| Compound | Case | Method | Remark | Average ICOHP(Br–Pt) (added Br at fcc site, bound to 3 Pt) [eV] | Bond order (ICOBI) averaged over the bonds from added Br in a face-centred cubic (fcc) hollow to its 3 Pt neighbours |
|---|---|---|---|---|---|
| Pt(111) surface carrying 1.2 adsorbed bromine atoms per nm², with no termination before adsorption | 0.80 nm² supercell | r²SCAN+rVV10 | from a provisional projection; r2SCAN+rVV10's magnetism here may be an artefact | -1.67 | 0.26 |